α-titanium (P6₃/mmc, No. 194), (0001) surface plane, d_slab = 4.6 Å by PBEsol → surface energy γ 2.05 J m⁻²; vs experiment: Ti (P63/mmc): mean surface energy = 1.7 J/m²
tetragonal Cd2 Te3 Zn1 (I4̄m2, No. 119), (100) surface plane, d_slab = 4.6 Å by PBE+D3 (remark: doubtful: it includes the strain energy of another functional's geometry) → surface energy γ 0.35 J m⁻²